Simulation summary

clean Rh(111) surface, band of the Al-Cl stretch of Cl bonded to Al (one mode per cell) at the reacting site after the step AlCl3 → AlCl2* + Cl*, computational cell 1.0 nm² in area | PBEsol (remark: the product may have lower forms) | mean length of the bonds involved in the stretch: 2.102 Å
the aqueous cleavage of the Si-Si bond of Si(OH)3-SiH2CH3 (a cluster model of carbon-doped silicon) by F⁻, 3 further explicit waters, etchant at 1 mol/L, associative path | r2SCAN-D4/SMD//B3LYP-D4 (remark: this method missed its lab check) | G_rel of the reactant complex (RC) at 25 °C, with the infinitely separated reactants set to zero: 7.8 kJ mol⁻¹ | relative Gibbs energy of TS1 (Si-F formation, 25 °C, separated reactants taken as zero): 39.6 kJ mol⁻¹ | G_rel of the 1st intermediate (adduct, T = 25 °C, referenced to separated reactants): 31.4 kJ mol⁻¹ | G_rel of the second TS (Si–Si bond rupture, 25 °C, zero at the isolated reactants): 72.6 kJ mol⁻¹ | relative Gibbs energy ΔG of INT2 (bond cleaved, incoming group bound to the central atom, 25 °C, separated reactants as zero): 38.1 kJ mol⁻¹ | G_rel of the product complex (25 °C, reference: infinitely separated reactants): -90.3 kJ mol⁻¹
periodic (110) heterostructure of alternating BaTiO3 and BaZrO3 perovskite layers, 3/1 cation-layer stacking, stress-free | HSE06 on r2SCAN+rVV10 geometries (remark: not checked against measurements) | relative energy ΔE referenced to 0.75 perovskite BaTiO3 and 0.25 perovskite BaZrO3: 10.9 meV per formula unit
OH-terminated α-cristobalite SiO2(101) with 4.9 single Si-OH groups per nm², band of the Si-O stretch of OH bonded to Hf and Si (one mode per cell) at the reacting site before the step O-HfCl3* + H2O → O-HfCl2(OH)* + HCl (earlier: HfCl4 binds at O-H and loses Cl as HCl), computational cell 1.6 nm² in area | r2SCAN+rVV10 (remark: such values missed their lab check in r2SCAN+rVV10; less sure, as it couples to atoms that were held) | harm. freq.: 829 cm-1 | harmonic band position after H → D exchange: 809 cm-1
amorphous 5:1:6 indium-gallium-zinc oxide, Ga atom (bonded to 5 O; to 4 O without the defect; 3.87 Å from the defect) at interstitial H (charge -1; as H on metal; nearest metals Zn at 1.6 Å, In at 2.0 Å, Zn at 2.4 Å, Zn at 2.6 Å and Zn at 3.2 Å) | r²SCAN (remark: such values missed their lab check; a learned potential made the glass; usually not the lowest form at this charge; includes a lasting rearrangement of the glass) | C_Q (e²qQ/h) of ⁷¹Ga: -15.7 MHz | quadrupole asymmetry parameter η: 0.15
the reaction Ti(C6H6)* → Ti* + C6H6* on Si/Ti-terminated C54-TiSi2(131) (axes a < b < c) | harmonic transition-state theory on optB88-vdW//rev-vdW-DF2 (remark: the same calculation in rev-vdW-DF2 missed its lab check on barriers; a much lower path may exist; only an estimate, as no saddle converged) | log10 k_fwd (s⁻¹) at 200 °C: -3.6 | log10 k_fwd (s⁻¹) at 300 °C: -0.6 | log10 k_fwd (s⁻¹) at 400 °C: 1.5 | log10 of the reverse rate constant in s⁻¹ at 300 °C, per site at unit coverages: 8.4
isolated Pt atom on defective free-standing ML 1T-HfSe2 (one V_Se, upper Se sublayer) | HSE06+rVV10 on r2SCAN+rVV10 geometries (remark: the same calculation in r2SCAN+rVV10 missed its lab check) | transition-state energy for passing through the sheet, relative to an adatom on the pristine sheet: -0.64 eV
Mo(110)/a-Al2O3/Mo(110) stack with 6.2 extra O atoms per nm², O atom (bonded to 4 Al at 1.79 to 2.27 Å; 3.5 Å from the defect's centre; 3.5 Å into the amorphous Al2O3 from the electrode's outer plane) at N on O's site (1.0 Å outside the electrode's outer plane) in a stack | r²SCAN (remark: one small model of the interface; the stack has a lower, rebuilt form; includes a wider rearrangement of the stack; atoms move off their sites) | ground-state QTAIM charge of O: -1.74 e | screening charge (electrons gained) on the core-hole atom in bands within roughly 1 eV of EF: 0.00
N2O* dissociation into NO* + N* on the Ir(111) surface at an acac coverage of 3.1 nm⁻², 1.61 nm² cell, acac: acetylacetonate | optB88-vdW//rev-vdW-DF2 (remark: not checked against measurements; an adsorbed state may be short-lived; the layer rearranges into a lower form than its reference; the layer has a lower arrangement that the search missed; the search may have missed a lower arrangement of the layer) | reaction energy relative to isolated adsorbed species, without coadsorbate interactions: -0.61 eV
amorphous In-Zn-O with In:Zn = 5:1, O atom (bonded to 4 In; 2.78 Å from the defect) at an O vacancy (charge 0; the missing O was bonded to 3 In and 1 Zn; nearest metals In at 2.0 Å, In at 2.2 Å, In at 2.5 Å, Zn at 3.3 Å and In at 3.5 Å) | HSE06 on r2SCAN geometries (remark: such values missed their lab check; a learned potential made the glass; it may ionize in a larger cell) | ¹⁷O QCC (C_Q): -2.95 MHz
cubic In2O3, In-site Si complexed with O-site N, minimum-energy configuration at every charge state | HSE06 (remark: the supercell may bias an open shell's anisotropy; not checked against measurements) | (dE_f/dε_∥)_min over orientations, (001) biaxial strain, tension positive, q = +3, EF = E_VBM: -71 meV/% | maximum dE_f/dε over defect orientations for biaxial tensile strain in the (001) plane, q = +3, EF at the VBM: 112 meV/% | dE_f/dε for uniaxial stress ∥ [110] (ε > 0 in tension, q = +3, EF = E_VBM, min. over orientations): -65 meV/% | max. dE_f/dε over orientations (uniaxial stress ∥ [110], tensile ε > 0, q = +3, EF = E_VBM): 72 meV/%
bare Mo(110), surface Mo atom (bonded to 10 Mo, and to 2 C and Ni of the adsorbate; 0.2 Å above the adsorbate-free surface's top heavy atom; one of 3 alike) beside intact adsorbed NiCp2, coverage 0.89 per nm² | r2SCAN+rVV10 (remark: partly dissociated, with a bond stretched by over 18%; at best metastable, as a reacted form is lower) | smallest bond length d(Mo–Mo): 2.68 Å | maximum bond distance r_max(Mo–Mo): 3.21 Å | shortest Mo–C_ads bond distance: 2.37 Å | d_max(Mo–C_ads): 2.38 Å | length of the Mo-Ni bond to the adsorbed species: 2.84 Å
O3 adsorbed on TiN(111), with a full layer of F in the places of the next N, coverage 1.08 per nm², reacted: split into O2 (on Ti) and O (on Ti), 1 O-O bond opened | rev-vdW-DF2 (remark: not checked against measurements; an idealized termination; other products may be lower) | energy of reactive adsorption from the gas phase, negative for exothermic adsorption: -6.44 eV
amorphous Ga2O3, Ga atom (neighbours O at 1.90, 1.90, 1.95, 1.95 and 1.96 Å; nearest metal Ga at 2.97 Å; 3.22 Å from the defect) at interstitial H (charge +1; as a hydroxyl; nearest metals Ga at 2.5 Å, Ga at 2.5 Å, Ga at 2.7 Å, Ga at 2.9 Å and Ga at 3.1 Å) | LAK ΔSCF on r2SCAN geometries (remark: not checked against measurements; a learned potential made the glass; without the cell's charged background, about 0.2 eV higher per unit of positive charge) | Ga 2p binding energy relative to the average for gallium in the defect-free film: 0.25 eV
hafnon (HfSiO4), Si-site Cu | r²SCAN (remark: the spin is unsure) | N_unpaired (q = +1): 0.0 | N_unpaired (q = -1): 2 | N_unpaired (q = -2): 1 | N_unpaired (q = -3): 0.0 | Cu site-projected magnetic moment inside the PAW augmentation sphere, defect charge -1: 0.96 μ_B | Cu site-projected magnetic moment inside the PAW augmentation sphere, defect charge -2: 0.67 μ_B
amorphous 2:1:2 indium-gallium-zinc oxide, O atom (bonded to 2 Ga and 1 Zn; 3.03 Å from the defect) at interstitial H (charge -1; as a hydroxyl; nearest metals Ga at 2.3 Å, Ga at 2.5 Å, Ga at 2.6 Å, Zn at 2.6 Å and In at 2.6 Å) | r²SCAN (remark: such values missed their lab check; a learned potential made the glass; metals trap two of the electrons, and in HSE06 such forms are almost never as stable as charge +1; includes a lasting rearrangement of the glass) | ¹⁷O QCC (C_Q): 5.42 MHz | quadrupole asymmetry parameter η: 0.25
Mo3Si [Pm-3n], B migration by the interstitial mechanism, at the highest saddle for diffusion in three dimensions, B next to 1 Si and 4 Mo | r²SCAN | Bader charge on B: -1.05 e | V_Bader(B): 9.3 Å3
amorphous InGaZnO4 with 6.9 OH per nm², band of the Ga-O stretch of OH bonded to Ga (the higher in wavenumber of 2 such; one mode per cell) at the reacting site before the step O-H* + MoO2Cl2 → O-MoO2Cl* + HCl, 1.2 nm² cell | rev-vdW-DF2 (remark: one small patch, and a learned potential made the glass) | mean length of the bonds involved in the stretch: 1.807 Å
corundum (Al2O3), H interstitial defect complexed with Al-site Hf, M_tot = 1 μ_B at q = -1, M_tot = 0 μ_B at q = -2, metastable state at q = -1 | r²SCAN (remark: this method missed its lab check) | E(-/2-) - E_VBM: 6.14 eV | E_CBM - E(-/2-): 1.01 eV
Ge(100)-(2×1):F with one F on each dimer atom, etch step (*Ge)2GeF2 + F(g) → (*Ge)GeF3 + *Ge• (F• breaking the Ge-Ge back bond; once the site has reacted with 1 F2), periodic surface cell, 1.28 nm² in area | r2SCAN+rVV10 (remark: its electronic state is in doubt) | ZPE correction to the reaction energy (separated reactants → product): 0.05 eV
gas-phase reaction Fe(CO)4(PF3) → Fe(CO)3(PF3) + CO | a collision-limit estimate on PBE0-D3(BJ) (remark: not checked against measurements) | log10 of an upper bound on the high-pressure rate constant in s⁻¹ at 200 °C: 1.7
amorphous 1:1:2 indium-gallium-zinc oxide, O atom (bonded to 1 In, 1 Ga and 1 Zn; 3.48 Å from the defect) at interstitial H (charge +1; as a hydroxyl; nearest metals In at 2.7 Å, In at 2.8 Å, Zn at 2.9 Å, Zn at 2.9 Å and Ga at 3.1 Å) | r²SCAN (remark: such values missed their lab check; a learned potential made the glass) | ¹⁷O QCC (C_Q): 5.51 MHz | quadrupole asymmetry parameter η: 0.48
amorphous In-Zn-O with In:Zn = 1:5, Zn atom (neighbours O at 1.90, 1.94 and 2.01 Å; H at 1.80 Å; nearest metal Zn at 2.83 Å; 1.8 Å from the defect) at an O vacancy holding one H (charge +1; as H on metal; the missing O was bonded to 1 In and 3 Zn; nearest metals In at 2.0 Å, Zn at 2.1 Å, Zn at 2.3 Å, Zn at 3.1 Å and Zn at 3.2 Å) | r2SCAN ΔSCF (remark: not checked against measurements; a learned potential made the glass; without the cell's charged background, about 0.2 eV higher per unit of positive charge) | Zn 2p binding energy relative to the average for zinc in the defect-free film: 0.44 eV
Cu [Fm-3m], solute Ge on the (111) surface, unreconstructed, with the B step (close-packed, with a triangular microfacet), on the vicinal (332) surface with terraces 11.7 Å wide, one Ge per 7.6 Å of step, with Ge in place of a step-edge Cu atom | PBEsol | vertical distance above the unrelaxed step edge: -0.02 Å | in-plane offset Δx from the unrelaxed step edge in the step-down direction: -0.08 Å | shortest germanium-copper distance: 2.50 Å